DFT results

MACE-MPA-0 (machine-learned potential) run on Ca2AlNbO6 (I4/m) finished: lowest q = 0 optical phonon frequency ν_opt (minus sign if imaginary) = -120.8 cm-1
PET-OMat-S (machine-learned potential) run on KBaP (F-43m) finished: lowest q = 0 optical phonon frequency ν_opt (minus sign if imaginary) = 115.3 cm-1
r²SCAN run on SnO2 (Pbca), +0.5% biaxial strain in the (001) plane finished: lowest q = 0 optical phonon frequency ν_opt (minus sign if imaginary) = 87.63 cm-1
r²SCAN run on Ag2Ga2SeSTe2 (C2), +1% biaxial strain in the (001) plane finished: lowest q = 0 optical phonon frequency ν_opt (minus sign if imaginary) = 26.91 cm-1